First-principles data

When CuAg [P4/nmm] (temperature: 800) is calculated with PET-MAD, by classical dynamics, the mean α$_L$ (300–800 K) from uMLIP molecular dynamics is 23.9 10⁻⁶/K.